{"compound": "low-density non-crystalline InGaZnO4 (mass density 5.53 g/cm³)", "system": "O atom (neighbours Zn at 1.98 Å (which has 4 O), In at 2.05 Å (4 O), In at 2.11 Å (5 O); 2.74 Å from the defect) at an O vacancy (charge +1; the missing O was bonded to 1 In and 2 Ga; nearest metals Ga at 1.7 Å, In at 1.8 Å, Ga at 2.5 Å, Zn at 3.4 Å and In at 3.4 Å)", "method": "r2SCAN", "remark": "a learned potential made the glass; this form is never the stable one in HSE06", "site-projected s spin magnetisation (PAW sphere) [electrons]": 0.005, "spin-up minus spin-down p occupancy of the atom's PAW sphere [electrons]": 0.089}
{"compound": "amorphous Ga-Zn oxide (Ga:Zn = 1:1)", "system": "O atom (neighbours Ga at 1.81 Å (which has 4 O), Zn at 1.99 Å (4 O), Zn at 2.01 Å (3 O); 2.86 Å from the defect) at an O vacancy holding one H (charge 0; as H on metal; the missing O was bonded to 1 Ga and 3 Zn; nearest metals Ga at 1.9 Å, Zn at 2.4 Å, Zn at 2.6 Å, Ga at 2.8 Å and Zn at 2.9 Å)", "method": "r2SCAN", "remark": "a learned potential made the glass; this form is never the stable one in HSE06", "site-projected s spin magnetisation (PAW sphere) [electrons]": 0.005, "spin-up minus spin-down p occupancy of the atom's PAW sphere [electrons]": 0.067}
{"compound": "amorphous mixed oxide of indium, gallium and zinc in the atomic proportions 1:4:1", "system": "O atom (neighbours Ga at 1.80 Å (which has 3 O), Ga at 1.86 Å (4 O), In at 2.60 Å (6 O); 2.96 Å from the defect) at an O vacancy (charge +1; the missing O was bonded to 1 In and 2 Ga; nearest metals Ga at 1.8 Å, Ga at 1.9 Å, In at 2.2 Å, Ga at 3.0 Å and Ga at 3.2 Å)", "method": "r2SCAN", "remark": "a learned potential made the glass; this form is never the stable one in HSE06", "site-projected s spin magnetisation (PAW sphere) [electrons]": 0.003, "spin-up minus spin-down p occupancy of the atom's PAW sphere [electrons]": 0.067}
{"compound": "amorphous mixed oxide of indium, gallium and zinc in the atomic proportions 1:3:6", "system": "Zn atom (neighbours O at 1.92, 1.93, 1.99 and 2.08 Å; nearest metal Zn at 2.84 Å; 4.91 Å from the defect) at an O vacancy holding one H (charge 0; as H on metal; the missing O was bonded to 1 Ga and 3 Zn; nearest metals Ga at 1.8 Å, Zn at 1.9 Å, Zn at 2.4 Å, Zn at 2.7 Å and Ga at 2.9 Å)", "method": "LAK on r2SCAN geometries", "remark": "a learned potential made the glass; it may ionize in a larger cell; this form is never the stable one in HSE06", "site-projected s spin magnetisation (PAW sphere) [electrons]": 0.005, "spin-up minus spin-down p occupancy of the atom's PAW sphere [electrons]": 0.003, "d contribution to the atomic spin moment inside the PAW sphere [electrons]": 0.002}
{"compound": "amorphous mixed oxide of indium, gallium and zinc in the atomic proportions 3:1:1", "system": "Zn atom (neighbours O at 1.91, 1.94, 1.98 and 2.15 Å; H at 1.98 Å; nearest metal Zn at 2.82 Å; 1.98 Å from the defect) at an O vacancy holding two H (charge +1; as two H on metals; the missing O was bonded to 1 In and 3 Zn; nearest metals Zn at 2.0 Å, Zn at 2.1 Å, In at 2.2 Å, Zn at 2.8 Å and Zn at 3.3 Å)", "method": "LAK on r2SCAN geometries", "remark": "a learned potential made the glass; the structure isn't a minimum in HSE06; this form is never the stable one in HSE06", "site-projected s spin magnetisation (PAW sphere) [electrons]": -0.011, "spin-up minus spin-down p occupancy of the atom's PAW sphere [electrons]": -0.006, "d contribution to the atomic spin moment inside the PAW sphere [electrons]": 0.068}
{"compound": "amorphous mixed oxide of indium, gallium and zinc in the atomic proportions 1:3:2", "system": "Ga atom (neighbours O at 1.83, 1.85 and 1.90 Å; nearest metal Ga at 3.10 Å; 1.89 Å from the defect) with the most spin in its sphere at an O vacancy (charge +1; the missing O was bonded to 3 Ga; nearest metals Ga at 1.9 Å, Ga at 1.9 Å, Ga at 2.1 Å, Ga at 3.5 Å and Ga at 3.6 Å)", "method": "r2SCAN", "remark": "a learned potential made the glass; this form is never the stable one in HSE06", "site-projected s spin magnetisation (PAW sphere) [electrons]": 0.150, "spin-up minus spin-down p occupancy of the atom's PAW sphere [electrons]": 0.126, "d contribution to the atomic spin moment inside the PAW sphere [electrons]": 0.000}
{"compound": "amorphous Ga2O3", "system": "O atom (neighbours Ga at 1.86 Å (which has 3 O), Ga at 1.93 Å (5 O), Ga at 1.95 Å (6 O); 2.8 Å from the defect) at an O vacancy holding one H (charge 0; as H on metal; the missing O was bonded to 3 Ga; nearest metals Ga at 1.7 Å, Ga at 1.8 Å, Ga at 1.9 Å, Ga at 3.3 Å and Ga at 3.3 Å)", "method": "LAK on r2SCAN geometries", "remark": "a learned potential made the glass; this form is never the stable one in HSE06", "site-projected s spin magnetisation (PAW sphere) [electrons]": 0.008, "spin-up minus spin-down p occupancy of the atom's PAW sphere [electrons]": 0.073}
{"compound": "non-crystalline Ga-Zn oxide of metal composition Ga:Zn = 1:2", "system": "Zn atom (neighbours O at 1.97, 1.98, 2.01, 2.15 and 2.36 Å; nearest metal Zn at 2.76 Å; 4.82 Å from the defect) at interstitial H (charge 0; as a hydroxyl; nearest metals Ga at 2.4 Å, Zn at 2.5 Å, Ga at 2.6 Å, Zn at 2.7 Å and Zn at 2.8 Å)", "method": "r2SCAN", "remark": "a learned potential made the glass; this form is never the stable one in HSE06", "site-projected s spin magnetisation (PAW sphere) [electrons]": 0.003, "spin-up minus spin-down p occupancy of the atom's PAW sphere [electrons]": 0.002, "d contribution to the atomic spin moment inside the PAW sphere [electrons]": 0.001}
{"compound": "amorphous In-Ga-Zn oxide (In:Ga:Zn = 2:3:1)", "system": "O atom (neighbours Ga at 1.92 Å (which has 5 O), In at 2.10 Å (3 O), In at 2.25 Å (5 O); 2.56 Å from the defect) at an O vacancy (charge +1; the missing O was bonded to 3 In; nearest metals In at 1.7 Å, In at 2.2 Å, In at 2.3 Å, Ga at 3.1 Å and Zn at 3.4 Å)", "method": "LAK on r2SCAN geometries", "remark": "a learned potential made the glass; this form is never the stable one in HSE06", "site-projected s spin magnetisation (PAW sphere) [electrons]": 0.008, "spin-up minus spin-down p occupancy of the atom's PAW sphere [electrons]": 0.096}
{"compound": "amorphous mixed oxide of indium, gallium and zinc in the atomic proportions 1:1:4", "system": "In atom (neighbours O at 2.02, 2.05 and 2.07 Å; nearest metal Zn at 3.10 Å; 1.91 Å from the defect) with the most spin in its sphere at an O vacancy (charge +1; the missing O was bonded to 1 In and 2 Zn; nearest metals Zn at 1.8 Å, In at 1.9 Å, Zn at 1.9 Å, Zn at 2.9 Å and In at 3.0 Å)", "method": "HSE06 on r2SCAN geometries", "remark": "a learned potential made the glass; this form is never the stable one in HSE06", "site-projected s spin magnetisation (PAW sphere) [electrons]": 0.048, "spin-up minus spin-down p occupancy of the atom's PAW sphere [electrons]": 0.062, "d contribution to the atomic spin moment inside the PAW sphere [electrons]": 0.010}